We ran LAK on r²SCAN geometries on an O atom (neighbours Ga at 1.84 Å (which has 4 O), Ga at 1.85 Å (4 O), Zn at 2.05 Å (5 O); 3.44 Å from the defect) at an O vacancy (charge 0; the missing O was bonded to 2 In and 1 Ga; nearest metals In at 1.5 Å, In at 2.0 Å, Ga at 2.9 Å, Ga at 3.2 Å and In at 3.2 Å) in low-density amorphous InGaZnO4 (5.53 g/cm³) (remark: such values missed their lab check; a learned potential made the glass) and found that its nuclear quadrupole coupling constant C_Q of ¹⁷O is -4.56 MHz and its EFG asymmetry parameter η is 0.80. When the reaction MoCp(CO)2* → Mo(CO)2* + (Cp)* on Mo(321) is calculated with RPBE//rev-vdW-DF2 (remark: the saddle has no imaginary mode on a rigid slab; the barrier may be too low, as DFT didn't follow the whole path; the saddle is mainly another motion than the bond's breaking), the Ea from the adsorbed reactant is 0.31 eV. We ran DD-r²SCAN on Be on Si's site in alpha-quartz SiO2 [P3221] (net spin 1 μB at charge +1 and 0 μB at charge 0) (remark: the same atoms are lower as another defect; the spin is unsure) and found that its mass-weighted displacement ΔQ between charge states +1 and 0 is 2.60 amu^½ Å and its maximum atomic displacement between charge states +1 and 0 is 0.28 Å. When the reaction Si2H6(g) → Si2H5* + H* (dissociative adsorption) at the two atoms of one dimer (bare Si and bare Si) on otherwise hydrogen-covered silicon (001)-(2×1) surface (surface supercell of 2.36 nm²) is calculated with r²SCAN+rVV10 (remark: this method missed its lab check on barriers), the activation barrier relative to the adsorbed state is 0.14 eV, the energy of the transition state above the separated reactants is -0.32 eV, the reverse barrier height Eb,rev is 2.21 eV and the ΔE‡_overall, largest rise from any state to a subsequent one is 0.14 eV. When the reaction Hf(NH2)Br* → Hf(NH2)* + Br* on Hf/N-terminated HfN(100) is calculated with RPBE//rev-vdW-DF2 (remark: the program warned about an electronic state), the Ea from the adsorbed reactant is 0.95 eV. When a Zn atom (neighbours O at 1.90, 1.90 and 1.95 Å; nearest metal Zn at 2.99 Å; 2.35 Å from the defect) at an O vacancy (charge +1; the missing O was bonded to 2 Ga and 1 Zn; nearest metals Ga at 1.8 Å, Zn at 2.4 Å, Ga at 3.0 Å, Ga at 3.1 Å and Ga at 3.2 Å) in non-crystalline Ga-Zn oxide of metal composition Ga:Zn = 2:1 is calculated with HSE06 on r²SCAN geometries (remark: a learned potential made the glass; this form is never the stable one in HSE06), the integrated s spin density within the atom's PAW sphere is 0.002 electrons, the atomic p spin population (PAW sphere) is 0.003 electrons and the d spin density integrated over the atom's PAW sphere is 0.004 electrons. We ran RPBE on rescaled r²SCAN geometries on a free-standing 0.44 nm thick (111) film of Rh [Fm-3m] (2 atomic layers) (remark: not checked against measurements; the relaxation wasn't fully converged) and found that its energy per atom relative to the bulk crystal at 0 K is 0.715 eV/atom and its effective surface energy γ_eff at 0 K (excess energy per nominal area) is 1.78 J/m². When a Ga atom (bonded to 4 O; 3.76 Å from the defect) at interstitial H (charge -1; as a hydroxyl; nearest metals Ga at 2.4 Å, Zn at 2.7 Å, Ga at 2.8 Å, Zn at 2.8 Å and Zn at 3.0 Å) in amorphous In-Ga-Zn oxide (In:Ga:Zn = 3:1:1) is calculated with r2SCAN meta-GGA (remark: not checked against measurements; a learned potential made the glass; it may ionize in a larger cell; metals trap two of the electrons, and in HSE06 such forms are almost never as stable as charge +1; includes a lasting rearrangement of the glass; without the cell's charged background, about 0.2 eV higher per unit of positive charge; with the core hole its sign may differ), the initial-state Ga 1s core-level shift (CLS) from the mean Ga binding energy in the defect-free film is 0.49 eV and the defect-induced initial-state shift in the Ga 1s binding energy of the same atom is 0.17 eV.